Simulation summary

formula & space group & system & method & remark & result \\
\hline
ScTlGeF6 & P312 & - & DFT-r2SCAN & - & lowest zone-centre optic mode frequency (negative when imaginary) -126.0 cm⁻¹; average ε∞ 2.634; static refractive index n(0) averaged over directions 1.623; birefringence Δn (ne − no) -0.081 \\
Cd6Zn2Se5Te3 & P3m1, no. 156 & - & PET-OMat-S+D3(BJ) (machine-learned potential) & - & Hill shear modulus 14.55 GPa; polycrystalline Young's modulus (Hill) 39.57 GPa; second-order elastic constant C11 65.40 GPa; second-order elastic constant C12 38.50 GPa; second-order elastic constant C13 33.34 GPa; second-order elastic constant C33 83.83 GPa \\
YScZn2Ga2 & P-3m1, no. 164 & - & PET-OMAD-S (machine-learned potential) & - & second-order elastic constant C44 61.34 GPa; Voigt-Reuss-Hill Poisson ratio ν_VRH 0.204; aggregate compressional wave velocity VP 5.102 km s⁻¹; aggregate shear-wave velocity VS 3.111 km s⁻¹; Debye temperature from elastic constants 389.3 K \\
RbKCd2As2 & C2/m & - & DFT-PBEsol & - & volume 30 Å³/atom \\
TiPt4Al & Cmmm, no. 65 & +3% biaxial strain in the (001) plane & DFT-PBEsol & - & lowest zone-centre optic mode frequency (negative when imaginary) 49.85 cm⁻¹ \\
WPt3In2 & P4/mmm, no. 123 & - & DFT-HSE06 & - & B0 199 GPa \\
Sn3As2S6 & P-3 & - & PET-OMat-S (machine-learned potential) & - & second-order elastic constant C44 22.89 GPa; Voigt-Reuss-Hill Poisson ratio ν_VRH 0.310; aggregate compressional wave velocity VP 3.632 km s⁻¹; aggregate shear-wave velocity VS 1.905 km s⁻¹; Debye temperature from elastic constants 214.0 K \\
IrCo3Al4 & P4/mmm, no. 123 & - & DFT (LDA) & - & E_f -0.7 eV per atom \\
1T-TiTe2 & P-3m1 & +1.5% shear strain between [1-100] and [0001] & r2SCAN-L & - & N(E) within ~0.2 eV of EF 0.461 states/eV per atom; mean Fermi velocity ⟨vF⟩ 3.673 10⁵ m/s \\
γ-titanium aluminide & - & - & DFT-HSE06 & - & N(E) within ~0.2 eV of EF 0.553 states/eV per atom; mean Fermi velocity ⟨vF⟩ 5.436 10⁵ m/s \\
AgInC4N4 & P-43m, no. 215 & - & PET-OMat-S (machine-learned potential) & - & second-order elastic constant C11 32.85 GPa; second-order elastic constant C12 34.21 GPa; second-order elastic constant C44 3.43 GPa \\
CaMg3O2S2 & C2, no. 5 & - & DFT-r2SCAN & without LO-TO splitting & highest Γ-point phonon frequency 551 cm⁻¹ \\